Compound  Symmetry  System  Functional  Remark  Work function [eV]  experiment
Ir  Fm-3m  (3 3 -1) facet, non-reconstructed, misoriented from the (110) plane  GGA-PBEsol  not checked against measurements  5.2  -
Rh  Fm-3m  (650) surface, unreconstructed, vicinal to (110)  LDA on rescaled PBEsol geometries  not checked against measurements  5.0  Rh (Fm-3m): work function = 4.98 eV (thermionic emission)